First-principles data

We ran HSE06 on Ba8W7MoN24 (P1) and found that its theoretical Eg^SOC is 2.19 eV, its density ρ is 6.97 g/cm3 and its formation energy with respect to competing phases is 59 meV per atom.
We ran r2SCANh on Zn16Ti7SnO32 (C2/m) and found that its theoretical Eg^SOC is 2.94 eV, its density ρ is 5.52 g/cm3 and its formation energy with respect to competing phases is 32 meV per atom.